* HfO2 (Pmn21): DFT (PBEsol) (remark: doubtful) hole mass (harmonic mean over directions) 3.301 m_e
* ZnBeSeTe (#156): DFT (PBEsol) hole mass (harmonic mean over directions) 0.306 m_e
* BaAu2O2 (#141): rSCAN hole mass (harmonic mean over directions) 0.463 m_e
* AgSc4AlSe8 (#111), ε_[100] = +1.2%, uniaxial: OFR2 hole mass (harmonic mean over directions) 1.313 m_e
* BaSrLaTaO6 (#8), ε_[001] = -1.5%, uniaxial: hybrid DFT (HSE06) (remark: doubtful) hole mass (harmonic mean over directions) 3.124 m_e
* CdH12TeO9 (#146): DFT (r2SCAN) (remark: doubtful) hole mass (harmonic mean over directions) 4.839 m_e
* AgBi3O6 (#10): optB88-vdW+U hole mass (harmonic mean over directions) 2.635 m_e
* C19H14F6N2 (#2), under an applied pressure of 1 GPa: optB88-vdW (remark: doubtful) hole mass (harmonic mean over directions) 4.364 m_e
* ordered CdSe0.2Te0.8 (#82), [110], [001] shear strain component = +2.25%: DFT (LDA) hole mass (harmonic mean over directions) 0.119 m_e
* KMgBiI6 (#149), under biaxial strain of +0.5% in the (0001) plane: DFT (r2SCAN) (remark: doubtful) hole mass (harmonic mean over directions) 2.240 m_e
* Ga6AlInAs7Sb (Cm): DFT (r2SCAN) hole mass (harmonic mean over directions) 0.137 m_e
* LaY3Hf4O14 (#166), under biaxial strain of -0.5% in the (0001) plane: DFT (PBEsol) (remark: doubtful) hole mass (harmonic mean over directions) 0.753 m_e
* BaSr2Cd3O6 (#5): DFT (r2SCAN) (remark: doubtful) hole mass (harmonic mean over directions) 2.852 m_e
* LiNbRhIn (#216): MS0 hole mass (harmonic mean over directions) 0.317 m_e
* Yb2H3Br (#164): DFT (r2SCAN) (remark: 4f levels left out) hole mass (harmonic mean over directions) 0.240 m_e, shear modulus (Hill average) 38.15 GPa, Young's modulus (Hill average) 92.60 GPa, elastic constant C11 113.5 GPa, elastic constant C12 35.84 GPa
* Ga2Se2Te (#109): DFT (PBEsol) hole mass (harmonic mean over directions) 0.372 m_e